Simulation summary

GeSiN2O, (100) thin film, thickness t ≈ 10 Å (ordered-cell indices), As substitution at the outermost N sites; DFT (PBE); calculated smallest direct gap 1.464 eV
AlI3O9 (space group P63); r2SCAN meta-GGA; volume 14.2 Å³ per atom
In5Sb4Bi (11-20) surface (space group R3m), 9.3 Å slab; DFT (PBEsol); electron affinity 3.84 eV
half-Heusler LiInSn (1 1 0) surface, 9.4 Å slab; DFT (PBEsol) (remark: doubtful); density of states within about 0.2 eV of the Fermi level 0.076 states/eV per atom
titanium iridium oxide (TiIrO4) (space group P-421m), neutral vacancy on the iridium sublattice, supercell of 24 atoms; r2SCAN meta-GGA; density of states within about 0.4 eV of the Fermi level 0.455 states/eV per atom
ZrGeO4 (1 0 0) surface (space group Cmmm), 9.8 Å slab; HSE06@PBE; calculated band gap 2.38 eV
La4SO3Te2 (space group C222); DFT (PBEsol); highest zone-centre vibration of the computed cell 458.8 cm⁻¹; energy of mixing from La2O2Te and La2S2Te in the I4/mmm structure 110.4 meV/atom; hole mass (harmonic mean over directions) 0.601 m_e
Na6AuCuO4 (space group Cmmm), neutral Na vacancy (site 2 of 4), 48-atom cell; RPBE; net spin moment of the cell 0.997 μB; largest spin moment on one atom 0.123 μB